DFT results

Within HISS, a vacant O site near the boundary between a nitrided SiO$_{2}$ film and the polar faces of the 4H polytype of SiC (2.3 Å into the amorphous SiO2 from interface 2, the C face, (000-1), of 4H-SiC against nitrided SiO2, at a site bonded to 2 Si, Fermi level at the VBM of 4H-SiC, against O2 molecules) (remark: one site in one model; not converged with the cell's size; not checked against measurements) is found to have an E$_{form}$(q = +2) of 3.24 eV.
Within r2SCAN, titanium-site silver neighboring a missing titanium atom (AgTi–VTi) in C54 TiSi$_{2}$ (Fddd) (in the lowest form on its migration path) (remark: a rival form or path lies close; not checked against measurements) is found to have a lowest principal value of the force dipole tensor (positive when it dilates the crystal) of -5.3 eV, an intermediate eigenvalue of the elastic dipole tensor (positive for lattice expansion) of 2.0 eV and a highest principal component of the elastic dipole tensor, P$_{max}$ (positive for expansion of the host) of 5.3 eV.
An O atom (of a hydroxyl; neighbours Ga at 1.92 Å (which has 5 O), Zn at 1.94 Å (5 O); H at 0.988 Å; 0.99 Å from the defect) at an O vacancy holding two H (charge +2; as one H on metal and a hydroxyl; the missing O was bonded to 2 In and 1 Ga; nearest metals In at 2.1 Å, In at 2.4 Å, Ga at 2.4 Å, Ga at 3.2 Å and Zn at 3.5 Å) in In-Ga-Zn oxide (amorphous, 3:1:2 metal atomic ratio) was studied in r2SCAN ΔSCF (remark: a learned potential made the glass; without the cell's charged background, about 0.2 eV higher per unit of positive charge), where its XPS chemical shift ΔE$_{b}$ of the O 1s level relative to its mean in the defect-free film equals 1.30 eV.
Within DD-RSH-CAM, H on N's site in BN (F-43m) is found to have a highest stable charge state of 2 e and a lowest stable charge state of -2 e.
The ligand transfer F* + SiCl4 → Cl* + SiFCl3, which hands Cl to a top Sn atom (originally bonded to 5 O and 1 F) on fluorinated rutile SnO2(110), with 9.3 F per nm² (1.29 nm² cell) was studied in transition-state theory on RPBE//r2SCAN+rVV10 (remark: r2SCAN+rVV10 missed its lab check on barriers; sensitive to the slab's thickness), where its log10 of the rate of passing over the activation barrier in s⁻¹ per available site, gas reactant at 1 Torr, 150 °C equals -23.4, its log10 of the rate of passing over the activation barrier in s⁻¹ per available site, gas reactant at 1 Torr, 250 °C equals -18.8 and its log10 of the rate of passing over the activation barrier in s⁻¹ per available site, gas reactant at 1 Torr, 350 °C equals -15.6.
the silicon–iron neutral-atom pair in isolation (lowest electronic state found, relative to the separate atoms) was studied in scalar-relativistic LDA (remark: not checked against measurements), where its potential energy of interaction with the atoms 1.1 Å apart equals 30.26 eV, its potential energy of interaction with the atoms 1.2 Å apart equals 18.08 eV, its potential energy of interaction with the atoms 1.3 Å apart equals 10.03 eV, its potential energy of interaction with the atoms 1.4 Å apart equals 4.775 eV, its potential energy of interaction with the atoms 1.5 Å apart equals 1.315 eV and its potential energy of interaction with the atoms 1.6 Å apart equals -0.995 eV.
Carbon at an interstitial site (C$_\text{i}$) in cubic RuSi (Pm$\bar{3}$m) was studied in r2SCAN, where its defect relaxation volume (216-site supercell) equals 11.5 Å^3, its shortest defect–Si distance equals 1.79 Å and its Bader charge on the C point-defect atom equals -2.06 e.
the reaction cyclo[C(C)CHCHCHCHCH]* → CHCHCHCHCHCC* on Mo(110) was studied in harmonic transition-state theory on rev-vdW-DF2 (remark: this method missed its lab check on barriers), where its log10(k$_{f}$/s⁻¹) at 200 °C equals 5.4, its log10(k$_{f}$/s⁻¹) at 300 °C equals 6.8, its log10(k$_{f}$/s⁻¹) at 400 °C equals 7.7 and its decadic logarithm of the backward rate coefficient in s⁻¹ at 300 °C equals 2.8.
the gas-phase dissociation GaCl2(OH2) → GaCl(OH2) + Cl was studied in r2SCAN-D4//ωB97X-D3(BJ) (remark: not checked against measurements), where its BDE(0 K) equals 2.55 eV.
Within a mean-field microkinetic model on rev-vdW-DF2 (worse than guessing on published processes), RhSi growth on the Si-terminated (011) surface of MnP-type RhSi (lattice parameters b < a < c) by thermal ALD with Rh(CH$_{2}$CHCH$_{2}$)$_{3}$ first and Si$_{2}$H$_{6}$ second (doses: 10 Pa for 2 s then 100 Pa for 10 s, with 5 s purges) (remark: this model missed its lab check; growth from the precursor alone may be false; the precursor already loosens a ligand as it lands; the model has no sink for the precursor's carbon, so any that stays limits growth; self-limited growth) is found to have a net Rh deposition per ALD cycle at 300 °C of 3.3 atoms/nm² and a net Si deposition per ALD cycle at 300 °C of 4.4 atoms/nm².
Within r2SCAN on HSE06 geometries, oxygen-site fluorine neighboring hydrogen at an interstitial site (F$_\text{O}$–H$_\text{i}$) in α-Al$_{2}$O$_{3}$ (charge +1, spin 1/2, about C1 symmetry, nucleus: O with 4 Al at 1.86 to 2.00 Å and 1 H at 2.00 Å, 2.0 Å from the atom with the most spin) (remark: this charge is never the stable one; in a test radical the isotropic part was over 25% off the all-electron value) is found to have an isotropic hyperfine interaction with the oxygen-17 nucleus of -51.5 MHz and an anisotropic ¹⁷O hyperfine coupling constant b (A∥ = a + 2b) of -12.7 MHz.
the gas-phase reaction Rh(hfac)(C2H4)2 + H2 → RhH(C2H4)2 + Hhfac (hfac: hexafluoroacetylacetonato) was studied in transition-state theory on r2SCAN-D4//PBE0-D3(BJ) (remark: not checked against measurements; the saddle lies below the separated products; oxidative addition wasn't searched), where its log10(k$_{obs}$/s⁻¹) under pseudo-first-order conditions, 100 Pa co-reactant, 200 °C equals -6.6, its log10(k$_{obs}$/s⁻¹) under pseudo-first-order conditions, 100 Pa co-reactant, 300 °C equals -4.6 and its log10(k$_{obs}$/s⁻¹) under pseudo-first-order conditions, 100 Pa co-reactant, 400 °C equals -3.3.
the gas-phase conversion of AlH(CH$_{3}$)$_{2}$ to Al(NH$_{2}$NH)(CH$_{3}$)$_{2}$ via protonolysis by N$_{2}$H$_{4}$ with release of H$_{2}$ was studied in r2SCAN-D4//ωB97X-D3(BJ) (remark: the same calculation in ωB97M-V missed its lab check on activation energies), where its enthalpic barrier at 298 K from infinitely separated reactants along the singlet reaction path equals -22.6 kJ/mol.
Within r2SCAN+rVV10, a 5-layer stack of MoS2 in AbA BcB CaC BcB CbC stacking (sites lettered from the bottom, anions in capitals) (remark: not checked against measurements) is found to have a difference in mean electrostatic potential at the atomic sites (layer 5 minus layer 4, counted from the bottom) of -7.6 mV and a transferred electron density Δn from layer 4 (lower) to layer 5 (upper) of 0.10 ×10¹² cm⁻².
the interstitially C-doped asymmetric Σ75 52.2° (3 $\bar{4}$ 0)/(2 $\bar{1}$1 10) GB of CsCl-type RuAl (site ranked 113 of 125 from the most stable by a learned potential, 0.75 solute atoms per nm²) was studied in RPBE (remark: not checked against measurements), where its segregation energy relative to the most stable site in bulk RuAl (negative if bound) equals 1.07 eV.
the surface reaction CH$_{3}$C(CH$_{2}$)NC_ads → CH$_{3}$C(CH)NC_ads + H_ads on NiSi(111), Ni/Si termination was studied in harmonic transition-state theory on optB88-vdW//rev-vdW-DF2 (remark: the same calculation in rev-vdW-DF2 missed its lab check on barriers; the surface itself rearranges; the barrier may be far too high, as the path may not begin at the reactant's lowest pose), where its log10(k$_{f}$/s⁻¹) at 200 °C equals -0.8, its log10(k$_{f}$/s⁻¹) at 300 °C equals 1.7, its log10(k$_{f}$/s⁻¹) at 400 °C equals 3.5 and its log10 of the reverse rate constant in s⁻¹ at 300 °C, per site at unit coverages equals 1.1.